Calculated properties

Task: estimate the r2SCAN on r2SCAN+rVV10 geometries result for a Pca2_1 Hf₀.₅Zr₀.₅O₂ (101) slab in vacuum (8 cation layers) (3 OH⁻ attached to the positive polar surface and 3 H⁺ to the negative one per 74 Å², 1×2 in-plane supercell, polar c axis, Hf planes alternating with Zr planes) (remark: not checked against measurements).
Answer: energy of the crystal that it was cut from relative to the bulk monoclinic (P21/c) phase 54.6 meV per cation

Q: What does one-shot HSE06 on r2SCAN+rVV10 orbitals and geometries give for a Pca2_1 ZrO₂ (111) slab in vacuum (4 cation layers) (polar axis along c, clean surfaces) (remark: not checked against measurements)?
A: The energy of the crystal that it was cut from relative to the bulk monoclinic (P21/c) phase is 62.4 meV per cation.

Task: estimate the LDA on r2SCAN+rVV10 geometries result for a Pca2_1 HfO₂ (111) slab in vacuum (5 cation layers) (P ∥ c, 4 × (O → 2 F) per face, 45 Å² cell) (remark: not checked against measurements).
Answer: energy of the crystal that it was cut from relative to the bulk monoclinic (P21/c) phase 48.6 meV per cation and vacuum level at the polarization's positive face minus that at its negative face -1.23 eV